Calculated properties

crystal  symmetry  system  functional  remark  result
NbSi2  P6222  free-standing 1.76 nm thick (0001) film, 8 atomic layers  r²SCAN  -  geometry-optimised interlayer separation (layers 1 and 2 from the top) 2.191 Å; geometry-optimised interlayer separation (layers 2 and 3 from the top) 2.202 Å; geometry-optimised interlayer separation (layers 3 and 4 from the top) 2.195 Å
tantalum nitride  #225  freestanding 0.38 nm (111) film, 3 atomic layers, symmetric Ta termination  r²SCAN  -  geometry-optimised interlayer separation (layers 1 and 2 from the top) 1.155 Å; geometry-optimised interlayer separation (layers 2 and 3 from the top) 1.155 Å
molybdenum phosphide  #187  freestanding 1.13 nm (11-20) film, 7-atomic-layer slab, ordered F adsorption on the top side at a coverage of 5.6 × 10¹⁴ atoms/cm²  r²SCAN  magnetic here, unlike the bulk, perhaps spuriously  geometry-optimised interlayer separation (layers 1 and 2 from the top) 1.595 Å; geometry-optimised interlayer separation (layers 2 and 3 from the top) 1.598 Å; geometry-optimised interlayer separation (layers 3 and 4 from the top) 1.627 Å
Mo3Si  Pm-3n  free-standing 1.16 nm thick (100) film, 9 atomic layers, both faces Mo/Si-terminated  r²SCAN  -  geometry-optimised interlayer separation (layers 1 and 2 from the top) 0.884 Å; geometry-optimised interlayer separation (layers 2 and 3 from the top) 1.440 Å; geometry-optimised interlayer separation (layers 3 and 4 from the top) 1.097 Å
NbAs  I41md  free-standing 0.69 nm thick (100) film, 4 atomic layers, with 2.4 N atoms/nm² adsorbed in an ordered layer on the top face  r²SCAN  magnetic here, unlike the bulk, perhaps spuriously  geometry-optimised interlayer separation (layers 1 and 2 from the top) 1.706 Å; geometry-optimised interlayer separation (layers 2 and 3 from the top) 1.811 Å; geometry-optimised interlayer separation (layers 3 and 4 from the top) 1.634 Å
cobalt  #194  freestanding 1.19 nm (0001) film, 6-atomic-layer slab, ordered Cl adsorption on the top side at a coverage of 9.6 × 10¹⁴ atoms/cm²  GGA-PBEsol  -  geometry-optimised interlayer separation (layers 1 and 2 from the top) 1.934 Å; geometry-optimised interlayer separation (layers 2 and 3 from the top) 1.999 Å; geometry-optimised interlayer separation (layers 3 and 4 from the top) 1.960 Å
Pt  Fm-3m  free-standing 0.68 nm thick (111) film, 3 atomic layers, with 7.5 Cl atoms/nm² adsorbed in an ordered layer on the top face  GGA-PBEsol  -  geometry-optimised interlayer separation (layers 1 and 2 from the top) 2.299 Å; geometry-optimised interlayer separation (layers 2 and 3 from the top) 2.297 Å